Ga2CO [P-6m2] was studied in DFT (PBE), where its DOS near EF (about ±0.2 eV) equals 0.083 states/eV per atom.

Within DFT (PBE), CsSnClIBr [P4/mmm] (-1.2% uniaxial strain along [100]) is found to have an electron effective mass m* of 0.11 m₀.

Within WC, NbMn [Cmmm] is found to have a DOS at the Fermi level of 1.174 states/eV per atom, a Fermi-surface average of vF of 3.768 10⁵ m/s, a spin polarization ratio near the Fermi energy of 41.97 % and a highest spin moment of any atom of 0.943 μ_B.

Within DFT (r2SCAN), Bi2RuTiO6 [P4/mmm] (remark: doubtful: it includes the strain energy of another functional's geometry) is found to have a ΔHf of -1.55 eV atom⁻¹.